Calculated properties

Compound; Space group; Case; Theory; Result; experimental value
Bi2In3OF13; P-1; -; r2SCAN+rVV10; "density 6.99 g/cm³; energy above competing phases 60 meV/atom; cohesive energy 4.08 eV/atom"; -
Pt2Te3; R-3, No. 148; -; DFT-r2SCAN; "density 10.24 g/cm³; energy above competing phases 117 meV/atom; cohesive energy 3.94 eV/atom; states at Fermi level 0.46 per eV per atom"; -
Bi6MoO9Cl6; C2/m, No. 12; -; r2SCAN+D4; "density 7.21 g/cm³; energy above competing phases 26 meV/atom"; -
Mn8CoNiPt6; Cmcm, No. 63; -; DFT-r2SCAN; "density 12.75 g/cm³; energy above competing phases 52 meV/atom; cohesive energy 4.91 eV/atom; states at Fermi level 0.27 per eV per atom"; -
SrO (strontium oxide); R3m, No. 160; -; DFT-r2SCAN; "density 5.01 g/cm³; energy above competing phases 27 meV/atom; cohesive energy 5.27 eV/atom"; "SrO (Fm-3m): cohesive energy = 240 kcal/mol, or 5.2 eV per atom; SrO (rock salt, Fm-3m): density = 5.009 g/cm³ (298 K, X-ray density)"
Cs2Pd4In3Ge2; P-3m1; no spin; r2SCAN+rVV10; "density 6.49 g/cm³; cohesive energy 3.64 eV/atom; states at Fermi level 0.266 per eV per atom"; -
GdAgMg8Hg22Te32; Cm, No. 8; -; r2SCAN+rVV10; "density 6.82 g/cm³; energy above competing phases 26 meV/atom; cohesive energy 2.26 eV/atom"; -
K3Fe2Co10As36; P-3, No. 147; -; DFT-r2SCAN; "density 6.83 g/cm³; energy above competing phases 22 meV/atom; cohesive energy 3.48 eV/atom; states at Fermi level 0.25 per eV per atom"; -